Calculated properties

compound  space group  functional  result  expt.
ordered CaI1.25Br0.75  Cm  r2SCAN  density 3.692 g/cc; mean NN distance 3.000 Å; lattice parameter a 14.05 Å; b 9.051 Å; lattice constant c 9.779 Å; lattice parameter β (conventional cell) 131.5 degrees  -
In3GaSe3S3  P1  PBE  density 5.210 g/cc; mean NN distance 2.535 Å; lattice parameter a 6.692 Å; b 6.742 Å; lattice constant c 7.095 Å; mean S–neighbor distance (4 nearest neighbors) 2.669 Å  -
Sc4MgZnO8  F-43m  PBEsol  density 3.981 g/cc; mean NN distance 2.044 Å; lattice parameter a 8.721 Å; mean Zn–neighbor distance (4 nearest neighbors) 2.018 Å; mean Mg–neighbor distance (4 nearest neighbors) 2.026 Å  -
HfNbV4  R-3m  PBE  density 8.337 g/cc; mean NN distance 2.674 Å; lattice parameter a 5.101 Å; lattice constant c 25.20 Å; mean Nb–neighbor distance (16 nearest neighbors) 3.004 Å  -
Zn3Cd2S4Se  Cm  r2SCAN  density 4.665 g/cc; mean NN distance 2.388 Å; lattice parameter a 20.61 Å; b 3.964 Å; lattice constant c 5.686 Å; lattice parameter β (conventional cell) 105.7 degrees  -
NaKHCl  I-4m2  PBEsol  density 1.772 g/cc; mean NN distance 2.649 Å; lattice parameter a 5.773 Å; lattice constant c 11.08 Å; mean Cl–neighbor distance (6 nearest neighbors) 2.920 Å; mean H–neighbor distance (6 nearest neighbors) 2.785 Å  -
Ge4STe2Se  Pm  rVV10  density 5.031 g/cc; mean NN distance 2.609 Å; lattice parameter a 4.613 Å; b 4.061 Å; lattice constant c 11.57 Å; lattice parameter β (conventional cell) 90.73 degrees  -
Al3GaPAs3  Pm  PBEsol  density 3.797 g/cc; mean NN distance 2.413 Å; lattice parameter a 5.615 Å; b 3.980 Å; lattice constant c 15.91 Å; lattice parameter β (conventional cell) 90.00 degrees  -
cubic Sr2NiWO6  -  PBEsol  density 7.066 g/cc; mean NN distance 2.098 Å; lattice parameter a 7.846 Å; mean Sr–neighbor distance (12 nearest neighbors) 2.774 Å  Sr2NiWO6 (tetragonal double perovskite, I4/m): density 6.97 g/cm³ (powder, nanostructure, 292 K, X-ray density, nanocrystalline, 49 nm crystallites, XRD Rietveld refinement)
TiNb2C3  Immm  PBEsol  density 7.004 g/cc; mean NN distance 2.185 Å; lattice parameter a 3.115 Å; b 4.397 Å; lattice constant c 9.337 Å; mean Ti–neighbor distance (6 nearest neighbors) 2.184 Å  -
Be2MgZn2O5  Cm  PBEsol  density 4.386 g/cc; mean NN distance 1.760 Å; lattice parameter a 16.06 Å; b 2.984 Å; lattice constant c 4.138 Å; lattice parameter β (conventional cell) 104.9 degrees  -
SrCaOsH6  F-43m  PBEsol  density 5.395 g/cc; mean NN distance 1.918 Å; lattice parameter a 7.361 Å; mean Sr–neighbor distance (12 nearest neighbors) 2.605 Å; mean Ca–neighbor distance (12 nearest neighbors) 2.605 Å  -